First-principles data

Task: estimate the GGA-PBE result for monoclinic LuMgO(BO3) [No. 12].
Answer: volume 11.2 Å³/atom

Task: estimate the r²SCAN+U result for triclinic KMn2O4 [No. 2].
Answer: volume 13.5 Å³/atom